Simulation summary

The band of the bend of OH bonded to Hf and Si (2 modes per cell) at the reacting site after the step O-H* + HfCl4 → O-HfCl3* + HCl on fully OH-covered Si-face 4H-SiC(0001) surface (one OH on each surface Si) (1.0 nm² per periodic cell) was studied in rev-vdW-DF2 (remark: an idealized termination; the product may have lower forms), where its mean harmonic wavenumber weighted by IR intensity equals 1092 1/cm.